Computed values

A Zn atom (bonded to 3 O; to 4 O without the defect; 2.18 Å from the defect) at an O vacancy holding two H (charge +2; as one H on metal and a hydroxyl; the missing O was bonded to 2 In, 1 Ga and 1 Zn; nearest metals Ga at 1.7 Å, Zn at 2.2 Å, In at 2.3 Å, In at 2.3 Å and In at 3.7 Å) in InGaZnO4 (amorphous, quench rate = 270 K/ps) was studied in HSE06 on r2SCAN geometries (remark: such values missed their lab check; a learned potential made the glass), where its ⁶⁷Zn NQCC (C_Q) equals 47.2 MHz.